DFT results

[r2SCAN meta-GGA] Ga2Sc [Imma]: Tc (μ* = 0.10) = 0.95 K, Tc (μ* = 0.16) = 0.15 K
[r2SCAN meta-GGA] 4H-ZnS [P63mc], at 300 K: median mean free path of heat-carrying phonons = 330 nm, median group speed of heat-conducting phonon modes = 2.7 km s⁻¹, median relaxation time τ of the heat carriers = 110 ps